Relaxed structures from a DFT study of Ru(PhEt)(chd) adsorbed on Ru(10-15) precovered with 5.9 NH per nm²

They can include metastable forms and reference structures, such as a clean host or a free molecule. Learned potentials proposed many of the starting structures, and made any amorphous part.

A slab (H10N10Ru100), relaxed in rev-vdW-DF2 with the first 50 atoms held:
120
Lattice="14.2115 0 0 -6.4626 11.9131 0 0 0 25" pbc="T T F"
Ru 7.378 0.919 6
Ru 6.086 3.301 6
Ru 4.793 5.684 6
Ru 3.501 8.067 6
Ru 2.208 10.449 6
Ru 0.273 0.148 6.134
Ru -1.02 2.53 6.134
Ru -2.312 4.913 6.134
Ru -3.605 7.296 6.134
Ru -4.897 9.678 6.134
Ru 4.793 1.058 6.803
Ru 3.501 3.441 6.803
Ru 2.208 5.824 6.803
Ru 0.916 8.206 6.803
Ru -0.377 10.589 6.803
Ru 11.899 0.287 6.937
Ru 10.607 2.67 6.937
Ru 9.314 5.053 6.937
Ru 8.022 7.435 6.937
Ru 6.729 9.818 6.937
Ru 2.208 1.198 7.607
Ru 0.916 3.581 7.607
Ru -0.377 5.963 7.607
Ru -1.669 8.346 7.607
Ru -2.962 10.729 7.607
Ru 9.314 0.427 7.741
Ru 8.022 2.81 7.741
Ru 6.729 5.192 7.741
Ru 5.437 7.575 7.741
Ru 4.144 9.957 7.741
Ru -0.377 1.338 8.411
Ru -1.669 3.72 8.411
Ru -2.962 6.103 8.411
Ru -4.254 8.485 8.411
Ru -5.547 10.868 8.411
Ru 6.729 0.567 8.544
Ru 5.437 2.949 8.544
Ru 4.144 5.332 8.544
Ru 2.852 7.714 8.544
Ru 1.559 10.097 8.544
Ru 11.25 1.477 9.214
Ru 9.957 3.86 9.214
Ru 8.665 6.242 9.214
Ru 7.372 8.625 9.214
Ru 6.08 11.008 9.214
Ru 4.144 0.706 9.348
Ru 2.852 3.089 9.348
Ru 1.559 5.471 9.348
Ru 0.267 7.854 9.348
Ru -1.026 10.237 9.348
Ru 8.667 1.614 9.99
Ru 7.391 4.005 10.012
Ru 6.088 6.398 10.022
Ru 4.787 8.775 9.981
Ru 3.508 11.152 9.995
Ru 1.583 0.839 10.114
Ru 0.257 3.243 10.133
Ru -1.03 5.607 10.132
Ru -2.321 7.988 10.088
Ru -3.61 10.37 10.115
Ru 6.067 1.747 10.787
Ru 4.762 4.136 10.793
Ru 3.481 6.521 10.8
Ru 2.216 8.913 10.814
Ru 0.899 11.293 10.792
Ru 13.173 0.981 10.939
Ru 11.879 3.369 10.927
Ru 10.58 5.73 10.907
Ru 9.273 8.121 10.908
Ru 8.004 10.507 10.928
Ru 3.473 1.878 11.643
Ru 2.172 4.244 11.637
Ru 0.89 6.66 11.569
Ru -1.73 11.441 11.611
Ru -0.395 9.048 11.669
Ru 9.295 3.573 11.777
Ru 7.955 5.864 11.766
Ru 6.749 8.238 11.773
Ru 10.631 1.159 11.881
Ru 5.468 10.675 11.887
Ru 0.938 2.001 12.342
Ru -3.002 9.134 12.347
Ru -1.731 6.801 12.36
Ru -4.204 11.542 12.378
Ru 6.633 3.653 12.465
Ru -0.304 4.528 12.509
Ru 5.409 5.948 12.473
Ru 7.889 1.274 12.555
Ru 4.111 8.328 12.632
Ru 2.742 10.789 12.66
Ru 11.319 4.647 13.122
Ru 9.848 6.886 13.064
Ru 8.782 9.309 13.132
Ru 5.468 1.441 13.237
N 9.5 2.214 13.219
Ru 12.687 2.25 13.238
Ru 4.222 3.797 13.246
N 5.792 9.186 13.239
Ru 7.513 11.767 13.237
Ru 2.834 6.17 13.317
Ru 0.287 11.032 13.27
N 4.406 11.656 13.27
N -1.408 8.495 13.369
Ru 1.681 8.586 13.354
N 1.481 4.681 13.54
N -5.059 10.983 14.136
N 0.103 1.578 14.167
H 9.753 2.369 14.202
N -1.343 4.03 14.179
H 6.075 9.316 14.219
H 4.693 11.815 14.244
H 1.58 3.972 14.286
H -1.145 8.646 14.349
N 3.224 7.787 14.391
N 1.756 10.321 14.407
H 0.478 1.754 15.109
H -0.975 4.244 15.114
H -4.65 11.188 15.054
H 3.573 7.985 15.336
H 2.106 10.467 15.361
